Computed values

* hexagonal C2NbTa in P-6m2: SevenNet-0 (machine-learned potential) bulk modulus B 263 GPa
* rhombohedral GaIn2O6Sc in R3: MACE-MPA-0 (machine-learned potential) bulk modulus B 159 GPa
* rhombohedral NiO8SiTiZn3 in R3m: GGA-PBEsol bulk modulus B 192 GPa
* orthorhombic S3Sb4Se3 in Pmn21: SevenNet-0+D3(BJ) (machine-learned potential) bulk modulus B 25 GPa
* PbAl2SnO6 in R3: SevenNet-0 (machine-learned potential) bulk modulus B 140 GPa
* monoclinic C3GeSi6 in Cm: SevenNet-0 (machine-learned potential) bulk modulus B 109 GPa
* orthorhombic As2In4PSb in Pmm2: GGA-PBE bulk modulus B 47 GPa
* cubic Ca6GeO2Sn in Fm-3m: GGA-PBEsol bulk modulus B 62 GPa
* Mg7Zn in P-6m2: r²SCAN bulk modulus B 42 GPa
* monoclinic HfO8Ti2Zr in Pm: MACE-MPA-0 (machine-learned potential) (remark: doubtful) bulk modulus B 111 GPa
* tetragonal CdCl2Cs2F2 in I4/mmm: PBE+D3(BJ) bulk modulus B 27 GPa
* tetragonal AgAuMg2 in P4/mmm: SevenNet-l3i5 (machine-learned potential) bulk modulus B 71 GPa